monoclinic Li4Fe6O11 (space group C2, monoclinic) was studied in DFT-r2SCAN, where its energy relative to competing phases equals 46 meV per atom.

Within DFT-PBE, monoclinic Ta6Cu5Al5Si2 (space group C2/m, monoclinic) is found to have an energy relative to competing phases of 18 meV per atom.

orthorhombic KAlICl3 (space group Pna21, orthorhombic) was studied in DFT-r2SCAN, where its energy relative to competing phases equals 19 meV per atom.

YbAgAs (space group P-62m) was studied in DFT-r2SCAN, where its energy relative to competing phases equals 30 meV per atom.